Simulation summary

PBEsol on HSE06 bands + SOC gives AgScSe2 (No. 12) an electron mobility at 300 K (in the basal plane) of 45.26 cm²/(V s), an electron mobility at 300 K (along c) of 29.96 cm²/(V s), a hole mobility at 300 K (mean over directions) of 156.4 cm²/(V s), a hole mobility at 300 K (in the basal plane) of 179.5 cm²/(V s) and a hole mobility at 300 K (along c) of 110.2 cm²/(V s).